DFT results

Calculations on the reaction O-GaEt2* + NH2 → O-GaEt(CH2CH2)* + NH3 (hydrogen abstraction by a radical; following O-H* + GaEt3 → O-GaEt2* + C2H6; the grafted Ga is bonded to one O and one OH of the surface) on α-cristobalite SiO$_{2}$(101) with a single-silanol density of 4.9 nm⁻² (lateral cell size 1.63 nm²) with r²SCAN+rVV10 (remark: not checked against measurements; depends by tenths of an eV on whether the radical is hydrogen-bonded; depends on whether the radical takes a hydrogen bond) yield an E$_{act}$ (adsorbed reactants → TS) of 0.15 eV, a transition state energy E$_{TS}$ referenced to the non-interacting reactants of -0.41 eV, a ΔE‡_rev (adsorbed products → TS) of 0.83 eV and an effective barrier with desorption included (largest climb from any state to a later one along the reaction path) of 0.69 eV.

Calculations on the reaction H2 → H* + H* (dissociative adsorption) on clean InAs(110) (lateral cell area of 1.57 nm²) with HSE06-D3(BJ)//r²SCAN+rVV10 (remark: r2SCAN+rVV10 missed its lab check on barriers) yield a barrier height referenced to the adsorbed state of 1.55 eV, a relative energy of the transition state (zero = separated reactants) of 1.44 eV, an activation energy for the back reaction of 1.06 eV and an E$_{a}$,overall (largest energy increase from any state to a later one) of 1.55 eV.